We ran ωB97M-V/SMD//B3LYP-D4 on the aqueous cleavage of the Si-O bond of Si(OSi(OH)3)2F-OSi(OH)3 (a cluster model of SiO2) by acid hydrolysis with H3O⁺ (extra explicit waters: 3, etchant: 1 M, mechanism: associative) (remark: this method missed its lab check; probably too high, as the hydronium must stay beside the bond) and found that its electronic energy of the reactant complex relative to the isolated reactants is -50.5 kJ mol⁻¹, its ΔE‡_el (separated reactants → TS1, Si-O bond formation) is 0.8 kJ mol⁻¹, its relative electronic energy of the first intermediate (adduct, separated reactants = 0) is -0.7 kJ mol⁻¹, its electronic energy of the second transition state (hydrogen transfer) with respect to the isolated reactants is 15.3 kJ mol⁻¹, its electronic energy of the adduct intermediate IM2 with respect to the separated reactants is 17.1 kJ mol⁻¹ and its relative electronic energy of TS3 (Si–O scission with H transfer, separated reactants = 0) is 19.1 kJ mol⁻¹.
When a freestanding 1.98-nm-thick (110)-oriented thin film of copper dialuminide (CuAl2) (space group I4/mcm, no. 140) (19-atomic-layer slab, Al-terminated on both sides, unrelaxed spacing of 0.77 Å to the subsurface Cu layer) is calculated with PBEsol on rescaled r²SCAN geometries, the DOS at EF is 0.386 states/(eV atom).
When the tetragonal polymorph of ZrO2 (P42/nmc) with titanium replacing 6.25% of the host cations (-1% biaxial strain relative to the polar phase's (001) plane, lowest-energy orientation for this phase, one Zr30Ti2O64 SQS cell) is calculated with r²SCAN+rVV10 (remark: this method missed its lab check), the energy difference from the polar Pca2_1 film, E − E_film(Pca2_1) is 19.3 meV per formula unit.
We ran rev-vdW-DF2 on the formation of IrO* and hfac* from IrO(hfac)* on the Ir(111) substrate (hfac: hexafluoroacetylacetonate) (remark: this method missed its lab check) and found that its forward activation barrier from the adsorbed reactant is 0.50 eV.
We ran rev-vdW-DF2 on W_Pt point defect in suspended monolayer 1T-PtSe2 (remark: not checked against measurements) and found that its formation energy when neutral (from bcc W and fcc Pt) is 1.43 eV.
We ran r2SCAN on an O atom (bonded to 2 Ga and 1 Zn; 3.45 Å from the defect) at interstitial H (charge +1; as a hydroxyl; nearest metals Ga at 2.5 Å, Ga at 2.5 Å, Zn at 2.6 Å, In at 2.9 Å and In at 3.2 Å) in amorphous InGaZnO4 of low density (4.75 g/cm³) (remark: such values missed their lab check; a learned potential made the glass; the structure isn't a minimum in HSE06) and found that its C_Q(¹⁷O) is 4.97 MHz and its η (EFG) is 0.68.
We ran r²SCAN+rVV10 on Pca2_1 HfO2:(Al,Ti) with 12.5% Al and 6.25% Ti on the cation sublattice and 3.12% charge-compensating V_O on the O sublattice (at zero stress, single quasirandom Hf26Al4Ti2O62 supercell without domain walls, tensor axes: 1 long axis, 3 along P (P = 0 in fluorite)) (remark: not checked against measurements; the polar phase is strongly distorted) and found that its film piezoelectric modulus d33,f under substrate clamping, along c is -6.51 pm/V.
We ran dielectric-dependent range-separated hybrid r²SCAN on Cr on Mo's site beside O on S's site in free-standing monolayer 2H-MoS2 (remark: such values missed their lab check) and found that its donor level (+/0) above Ev is 0.20 eV, its donor ionization energy (+/0) is 2.55 eV, its ε(+1/0) vs. vacuum is -6.45 eV, its acceptor ionization energy (0/-) is 1.99 eV, its acceptor level (0/-) below Ec is 0.76 eV and its ε(0/-1) vs. vacuum is -4.67 eV.
When the 90° Shockley partial in Ge (space group Fd-3m) (Burgers vector 1/6⟨112⟩, line along ⟨110⟩, glide plane (111), core structure: glide set, with the single-period reconstruction, dipole array with cores 20 Å apart) is calculated with r2SCAN (remark: not checked against measurements), the shortest Ge-Ge bond length at the dislocation core is 2.40 Å and the max. Ge-Ge bond length (dislocation core) is 2.56 Å.
We ran binary-encounter-Bethe (BEB) theory on Hartree-Fock orbitals with an ωB97M-V threshold on gaseous SiCl2(OMe2) (name: dichloro(dimethyl ether)silicon) (remark: not checked against measurements) and found that its Maxwellian EII rate coefficient at kT_e = 2 eV is 5.5e-16 m³/s, its Maxwellian EII rate coefficient at kT_e = 3 eV is 3.9e-15 m³/s, its Maxwellian EII rate coefficient at kT_e = 5 eV is 2.3e-14 m³/s and its Maxwellian EII rate coefficient at kT_e = 10 eV is 1.2e-13 m³/s.
When perovskite BaTiO3 ((111) film at 0% biaxial strain, space group R3m, pseudocubic axes a ≤ b ≤ c) is calculated with LDA (remark: not checked against measurements; functionals give different space groups), the average Ti polar off-centering along a is 0.071 Å, the average b-axis polar displacement of titanium atoms is 0.079 Å and the average polar shift of Ti in the c direction is 0.079 Å.
When off-center substitutional O at the Al site in Al3Os2 (space group I4/mmm, no. 139) (4e sublattice of Al) is calculated with RPBE + defect scattering theory (remark: not checked against measurements; spin-orbit coupling would change it), the Tr(Δρ0)/(3c) (c → 0) is 76.1 μΩ cm per at.%.